Compound; Space group; Case; Functional; Remark; Result
freestanding (101)-oriented nonpolar Pbcn HfO₂ thin film with a thickness of 3 cation layers; -; indices in the a, b, c = 4.9, 5.7, 5.2 Å setting, adsorbate-free; PBEsol on r²SCAN+rVV10 geometries; not checked against measurements; total energy of the corresponding bulk phase relative to the bulk m-phase (P21/c) 133.1 meV per cation
Ru₂Al₃; I4/mmm; V_Al–F complex, energetically most favorable Al site, F adjacent to 4 Al and 1 Ru, including the cost of creating the vacancy, HF as F source with H₂ as by-product, elemental Al reference; RPBE on rescaled r²SCAN geometries; not checked against measurements; "solution energy E_sol excluding zero-point energy 4.05 eV; energy of dissolution (r2SCAN ZPVE included) 3.98 eV"
wurtzite AlN with Mg on 16.7% of the cation sites and Hf on 16.7% of the cation sites; -; stress-free, one quasi-random Al32Mg8Hf8N48 cell, uniform polarization reversal through the layered hexagonal structure; DFT-LDA; not checked against measurements; "polarization reversal barrier 70.7 meV per formula unit; energy of the switched state referenced to the as-built state, dopants staying on the same sites -6.7 meV per formula unit; half of the polarisation reversal 2P_s along the c-axis 116.3 μC/cm2"
aqueous-phase germanium–silicon bond oxidation of Ge(OSiH₃)(SiH₃)₂-SiH₃ (a model cluster for SiGe covered by its native oxide) with H₂O₂ as the oxidant; -; 1 M etchant, +3 explicit H2O, multi-step oxidation; B3LYP-D4/C-PCM; "this method missed its lab check; ωB97M-V's barriers for Ge and SiGe are far above those from measured etch rates"; G(top) − G(bottom) at 25 °C for the two points that set the ωB97M-V barrier 97.4 kJ mol⁻¹
gaseous SiCl3(acac)⁻; -; doublet, anion of: (acetylacetonato)trichlorosilane; ωB97X-D3(BJ); -; zero-point vibrational energy 3.205 eV
niobium metal (Nb); Im-3m; freestanding (100) thin film (t = 0.66 nm), at 300 K, for charge transport in the [001] direction in a slab of 4 atomic planes; r²SCAN; "not checked against measurements; magnetic here, unlike the bulk, perhaps spuriously; functionals differ widely on its moments"; "ballistic electrical conductance per unit transverse length 8.93 G₀/nm; ballistic conductance normalised to cross-sectional area 1.04 ×10¹⁵ S/m²; area-normalized ballistic conductance relative to bulk 0.546; σ/σ_bulk (same constant τ) 0.405; majority-spin fraction of the ballistic conductance 58 %"
amorphous In-Ga-Zn-O (In:Ga:Zn = 5:1:3); -; "O atom (bonded to 2 In and 2 Zn; to 3 In and 2 Zn without the defect; 3.06 Å from the defect) at an O vacancy (charge 0; the missing O was bonded to 2 In, 1 Ga and 1 Zn; nearest metals Ga at 1.7 Å, Zn at 1.7 Å, In at 2.5 Å, In at 3.0 Å and Ga at 3.5 Å)"; HSE06 on r²SCAN geometries; "such values missed their lab check; a learned potential made the glass"; C_Q(¹⁷O) 2.74 MHz
gas-phase dissociative ionization e⁻ + SnMeEt → SnEt⁺ + CH3 + 2 e⁻; -; -; r²SCAN-D4//ωB97X-D3(BJ); not checked against measurements; reaction threshold energy from thermochemistry at 0 K 8.96 eV
hafnium orthosilicate (HfSiO₄); I4₁/amd; P-on-Si substitution, spin state with total moment 0 μB for defect charge -1 and 1 μB for defect charge -2; DD-r²SCAN; "it has rearranged away from the named sites; one charge is never the lowest (negative U); from an extrapolated curve; such barriers missed their lab check, and real ones can be far lower"; "classical activation energy for electron capture at charge -1, from the CC diagram 0.41 eV; Marcus-theory energy barrier to electron capture, initial charge -1 0.36 eV"
solid Ga(MeCN)Cl3; -; molecular crystal, space group P21/c; rev-vdW-DF2; -; "average Ga-Cl bond distance 2.168 Å; average Ga-N bond distance 1.969 Å; shortest non-bonded Cl...H distance between molecules 2.80 Å; intermolecular d_min(Cl···Cl) 3.58 Å; shortest non-bonded Cl...C distance between molecules 3.54 Å; shortest non-bonded Ga...C distance between molecules 4.18 Å"
Si₄₆N₃₂C₂₆H₂₈ model of a-SiCN:H at 21 at% H; -; one CO molecule, at the diffusion bottleneck of one supercell, ring containing 11 Si, 7 C and 4 N, centred 1.87 Å from the nearest atom of the undistorted network, closest approach O···H 2.07 Å; r²SCAN on r²SCAN+rVV10 geometries; "not checked against measurements; the glass is a bond-switching model; for the intact gas, which may also react with the glass; counted from a lower form of the glass"; migration barrier from the lowest-energy site to the highest saddle point on the most favorable path through the glass 0.87 eV
Mg-substituted ZnO in the rocksalt structure (Mg cation-site fraction 33.3%); -; relaxed lattice parameters and positions (zero stress), one Zn₃₂Mg₁₆O₄₈ SQS, no configurational averaging; GGA-PBEsol; the same calculation in r2SCAN+rVV10 missed its lab check; ΔE relative to wurtzite 72.9 meV per formula unit